Simulation summary

SCAN gives orthorhombic Cu2Co3Pt [Cmmm] (remark: doubtful: it includes the strain energy of another functional's geometry) a formation energy of 0.08 eV atom⁻¹.

LDA gives tetragonal SrAl2ZrO6 [P4/mmm] (remark: doubtful: it includes the strain energy of another functional's geometry) a formation energy of -3.36 eV atom⁻¹.

rSCAN gives Ga2S2Te [I4/mmm] (remark: doubtful: it includes the strain energy of another functional's geometry) a formation energy of -0.03 eV atom⁻¹.

LAK gives rhombohedral InAl5N6 [R32] (remark: doubtful: it includes the strain energy of another functional's geometry) a formation energy of -1.14 eV atom⁻¹.

LAK predicts that monoclinic ordered HfSe1.75Te0.25 [Cm] (remark: doubtful: it includes the strain energy of another functional's geometry) has a formation energy of -1.37 eV atom⁻¹.

r2SCAN+rVV10 predicts that monoclinic ordered SnS0.5Se0.25Te0.25 [Pm] has a formation energy of -0.44 eV atom⁻¹.

PBEsol gives CoCu3 [Cmmm] a formation energy of 0.12 eV atom⁻¹.

MACE-MPA-0 (machine-learned potential) gives hexagonal PbVS3 [P6_3/mmc] a formation energy of -0.58 eV atom⁻¹.

rev-vdW-DF2 gives trigonal SbBN2 [P-3m1] a formation energy of 0.39 eV atom⁻¹.

MS2 gives rhombohedral TaW3 [R-3m] (remark: doubtful: it includes the strain energy of another functional's geometry) a formation energy of 0.48 eV atom⁻¹.

r2SCAN+rVV10 predicts that monoclinic WTiMo2Te8 [Pm] (remark: doubtful: it includes the strain energy of another functional's geometry) has a formation energy of -0.31 eV atom⁻¹.

PET-MAD-S 1.6 (machine-learned potential) gives orthorhombic Ge2SnSe2Te [Imm2] a formation energy of -0.18 eV atom⁻¹.

r²SCAN gives tetragonal BaPd2Bi2 [P4/mmm] a formation energy of -0.57 eV atom⁻¹.

rev-vdW-DF2 predicts that monoclinic Sr2Hf2Pb2Bi [Cc] (remark: doubtful: it includes the strain energy of another functional's geometry) has a formation energy of -0.22 eV atom⁻¹.

optB88-vdW predicts that Sn2PbSi [Pmm2] has a formation energy of 0.22 eV atom⁻¹.

LDA gives rhombohedral BaAl2ZrO6 [R32] a formation energy of -3.32 eV atom⁻¹.

MACE-MPA-0 (machine-learned potential) predicts that TiNbS4 [P-4m2] has a formation energy of -0.80 eV atom⁻¹.

PET-OMat-S+D3(BJ) (machine-learned potential) predicts that trigonal ordered InSe0.75S0.25 [P3m1] has a formation energy of -0.51 eV atom⁻¹.

PBE+D3(BJ) gives hexagonal cadmium(II) sulfide (CdS) [P-6m2] a formation energy of -0.42 eV atom⁻¹. As measured, CdS (P63mc) has a formation enthalpy of -161.9 kJ/mol, or -0.839 eV/atom (single crystal, 298 K).

PBEsol predicts that trigonal Cu9In2Sn [P-3m1] has a formation energy of 0.00 eV atom⁻¹.

PBEsol predicts that monoclinic TiPt2Se4Te2 [C2/m] has a formation energy of -0.49 eV atom⁻¹.

PBEsol predicts that trigonal Al6PAs5 [P3m1] has a formation energy of -0.46 eV atom⁻¹.

PBEsol gives monoclinic TiMoSi2 [P2_1/m] a formation energy of -0.59 eV atom⁻¹.

MACE-MPA-0 (machine-learned potential) predicts that TiNb2TaC4 [P2/m] has a formation energy of -0.68 eV atom⁻¹.